- loss of one O atom from adsorbed MoO2I2 to the Mo(110) surface, leaving MoOI2* and O*, at an aluminum precoverage of 14.3 atoms per nm², slab cell with a surface area of 1.12 nm²: rev-vdW-DF2 length of the breaking Mo-O bond in the transition state 3.50 angstrom, imaginary frequency of the transition state (magnitude, rigid slab) 231 cm⁻¹, net QTAIM charge on the adsorbate in the transition state -4.34 e, E_ZPE(TS) − E_ZPE(IS) -0.02 eV